DFT results

MoSSe, sheet, +2% biaxial strain in its plane | DFT (PBEsol) | energy relative to the unstrained cell 10.78 meV/atom | mean in-plane stress, positive in tension 2.931 N/m
C3Si2 in R3m, -3% biaxial strain in the (11-20) plane | GFN1-xTB (tight binding) | energy relative to the unstrained cell 29.79 meV/atom | mean in-plane stress, positive in tension -16.12 GPa